Zr$_4$HfSc$_3$N$_8$ [R$\bar{3}$m] was studied in DFT-r2SCAN, where its interband ε2 (0.5 eV) equals 8.7, its interband ε2 (0.75 eV) equals 18, its interband ε2 (1 eV) equals 8.6, its interband ε2 (1.25 eV) equals 3.6, its interband ε2 (1.5 eV) equals 2.0 and its interband ε2 (2 eV) equals 0.77. Within DFT-r2SCAN, In$_5$Ag$_3$ [P6$_3$/mcm] is found to have an interband ε2 (0.5 eV) of 200, an interband ε2 (0.75 eV) of 105, an interband ε2 (1 eV) of 81, an interband ε2 (1.25 eV) of 47, an interband ε2 (1.5 eV) of 34 and an interband ε2 (2 eV) of 17. AuPt$_2$Sr$_2$ [Immm] was studied in DFT-r2SCAN, where its interband ε2 (3 eV) equals 7.7 and its interband ε2 (5 eV) equals 6.0. AuCuPd [I4mm] was studied in DFT-r2SCAN, where its interband ε2 (3 eV) equals 9.1 and its interband ε2 (5 eV) equals 4.8. Pd$_4$Sc$_4$Y$_3$ [Immm] was studied in DFT-r2SCAN, where its interband ε2 (0.5 eV) equals 63, its interband ε2 (0.75 eV) equals 35, its interband ε2 (1 eV) equals 28, its interband ε2 (1.25 eV) equals 26, its interband ε2 (1.5 eV) equals 22 and its interband ε2 (2 eV) equals 15. NbTa$_2$B$_2$ [P4/mbm] was studied in DFT-r2SCAN, where its interband ε2 (0.5 eV) equals 36, its interband ε2 (0.75 eV) equals 33, its interband ε2 (1 eV) equals 34, its interband ε2 (1.25 eV) equals 35, its interband ε2 (1.5 eV) equals 28 and its interband ε2 (2 eV) equals 23. ZnAg$_2$Ca$_5$ [I4/mcm] was studied in DFT-r2SCAN, where its interband ε2 (0.5 eV) equals 75, its interband ε2 (0.75 eV) equals 53, its interband ε2 (1 eV) equals 37, its interband ε2 (1.25 eV) equals 21, its interband ε2 (1.5 eV) equals 13 and its interband ε2 (2 eV) equals 6.9. Ru$_5$MoZr$_2$B$_2$ [P4/mbm] was studied in DFT-r2SCAN, where its interband ε2 (3 eV) equals 30 and its interband ε2 (5 eV) equals 13. CuMgSi [P4/nmm] was studied in DFT-r2SCAN, where its interband ε2 (0.5 eV) equals 32, its interband ε2 (0.75 eV) equals 21, its interband ε2 (1 eV) equals 14, its interband ε2 (1.25 eV) equals 16, its interband ε2 (1.5 eV) equals 9.7 and its interband ε2 (2 eV) equals 5.3. Nb$_4$Ta$_5$Zr [P4/mmm] was studied in DFT-r2SCAN, where its interband ε2 (3 eV) equals 17 and its interband ε2 (5 eV) equals 21. Within DFT-r2SCAN, V$_2$Sc [I4/mmm] is found to have an interband ε2 (3 eV) of 19 and an interband ε2 (5 eV) of 7.9. InZnAu$_4$Sc$_2$ [R$\bar{3}$m] was studied in DFT-r2SCAN, where its interband ε2 (3 eV) equals 11 and its interband ε2 (5 eV) equals 9.1. Within r2SCAN+rVV10, Ge2Te3 [R-3m] is found to have an interband ε2 (3 eV) of 27 and an interband ε2 (5 eV) of 4.7. BaAg2GaS4 [I222] was studied in DFT-r2SCAN, where its interband ε2 (0.5 eV) equals 13, its interband ε2 (0.75 eV) equals 8.3, its interband ε2 (1 eV) equals 4.1, its interband ε2 (1.25 eV) equals 2.7, its interband ε2 (1.5 eV) equals 2.5 and its interband ε2 (2 eV) equals 1.9. V$_2$NbC [Cmcm] was studied in DFT-r2SCAN, where its interband ε2 (0.5 eV) equals 46, its interband ε2 (0.75 eV) equals 40, its interband ε2 (1 eV) equals 36, its interband ε2 (1.25 eV) equals 34, its interband ε2 (1.5 eV) equals 31 and its interband ε2 (2 eV) equals 24. theta-TaN [P$\bar{6}$m2] was studied in DFT-r2SCAN, where its interband ε2 (0.5 eV) equals 8.4, its interband ε2 (0.75 eV) equals 6.8, its interband ε2 (1 eV) equals 5.9, its interband ε2 (1.25 eV) equals 5.5, its interband ε2 (1.5 eV) equals 5.7 and its interband ε2 (2 eV) equals 9.3. Rh$_4$Sr$_2$GeAs$_3$ [P$\bar{4}$m2] was studied in DFT-r2SCAN, where its interband ε2 (3 eV) equals 7.4 and its interband ε2 (5 eV) equals 5.9. ZrMg$_3$ [Pm$\bar{3}$m] was studied in DFT-r2SCAN, where its interband ε2 (3 eV) equals 17 and its interband ε2 (5 eV) equals 3.9. Ta5Ga2Sb [Fmmm] was studied in DFT-r2SCAN, where its interband ε2 (3 eV) equals 17 and its interband ε2 (5 eV) equals 11. CeTcAsN [P4/nmm] was studied in DFT-r2SCAN, where its interband ε2 (3 eV) equals 14 and its interband ε2 (5 eV) equals 7.2. NiTi6N3 [P21/m] was studied in DFT-r2SCAN, where its interband ε2 (3 eV) equals 14 and its interband ε2 (5 eV) equals 8.3. AuCuMnCr [I$\bar{4}$m2] was studied in DFT-r2SCAN, where its interband ε2 (3 eV) equals 19 and its interband ε2 (5 eV) equals 6.4. Ho2SbO2 [I4/mmm] was studied in DFT-r2SCAN, where its interband ε2 (0.5 eV) equals 1.6, its interband ε2 (0.75 eV) equals 0.44, its interband ε2 (1 eV) equals 0.18, its interband ε2 (1.25 eV) equals 0.08, its interband ε2 (1.5 eV) equals 0.07 and its interband ε2 (2 eV) equals 0.08. Within DFT-r2SCAN, In$_3$RhMg [Cmcm] is found to have an interband ε2 (3 eV) of 13 and an interband ε2 (5 eV) of 4.9.